- cubic AlSb (aluminum antimonide) [F-43m], 90-degree Shockley partial, Burgers vector 1/6⟨112⟩, line along ⟨110⟩, glide plane (111), core structure: glide set, with the double-period reconstruction, dipole array with cores 21 Å apart: r2SCAN (remark: not checked against measurements) smallest Al-Sb bond distance at the Al core 2.62 Å, length of the most extended aluminum–antimony bond at the aluminum core 2.80 Å, length of the Al-Al bond at the Al dislocation core 2.60 Å